{"formula": "SnSi2S3O3", "sg": "P1", "xc": "PBE+D3", "remark": "doubtful", "directionally averaged hole effective mass (harmonic mean) [mₑ]": 1.939}
{"formula": "ordered MoS1.5Se0.5", "sg": "P2_1/m", "xc": "GLLB-SC", "directionally averaged hole effective mass (harmonic mean) [mₑ]": 0.856}
{"formula": "Zr2SnPtS8", "sg": "C2/m", "xc": "LDA", "directionally averaged hole effective mass (harmonic mean) [mₑ]": 0.477}
{"formula": "ordered AlSe0.5S0.5", "sg": "P6_3mc", "xc": "r²SCAN+D4", "directionally averaged hole effective mass (harmonic mean) [mₑ]": 0.533}